A surface Sn atom (bonded to 5 O, and to N of the adsorbate; 1.3 Å below the adsorbate-free surface's top heavy atom) beside reacted HfCp(NMe2)3 (split into C9H17HfN2 (on O) and C2H6N (on Sn)) on SnO$_2$(110) (rutile, clean surface) (coverage 0.78 per nm²) was studied in r²SCAN+rVV10 (remark: other products may be lower), where its Sn-O bond length (min) equals 2.10 angstrom, its maximum Sn–O bond length equals 2.15 angstrom and its Sn–N bond length to the adsorbate equals 2.10 angstrom.